- Al6 As1 N1 Sb4 [P3m1, No. 156]: DFT (PBE) (remark: doubtful: the cell and its end members may not have kept one structure) mixing enthalpy with respect to P3m1 Al<sub>3</sub>AsSb<sub>2</sub> and P3m1 Al<sub>3</sub>NSb<sub>2</sub> 24.51 meV atom⁻¹